α-Al2O3 (R-3c), Ga on Al's site next to Zr on Al's site, charge 0, spin 1/2, about C1 symmetry, nucleus: Al with 6 O at 1.84 to 2.01 Å, 3.5 Å from the atom with the most spin | PBEsol on HSE06 geometries (remark: this charge is never the stable one; the isotropic part lacks core polarization) | isotropic ²⁷Al hyperfine coupling a 27.1 MHz | axial ²⁷Al hyperfine coupling b (A∥ = a + 2b) 1.48 MHz
AlN, Ca substitutional on Al (CaAl), charge +1, spin 1, about Cs symmetry, nucleus: Al with 4 N at 1.86 to 1.91 Å, 1.91 Å from the atom with the most spin, mean of 2 alike | DD-PBE0 on HSE06 geometries (remark: the isotropic part lacks core polarization) | isotropic ²⁷Al hyperfine coupling a -12.5 MHz | axial ²⁷Al hyperfine coupling b (A∥ = a + 2b) 0.48 MHz